Computed values

Calculations on tetragonal TiNbO$_{4}$ (space group I$\bar{4}$m2, No. 119) (under uniaxial strain of +2% in the [001] direction) with DFT (r2SCAN) yield a softest optical mode frequency at q = 0 (negative if unstable) of 75.63 1/cm.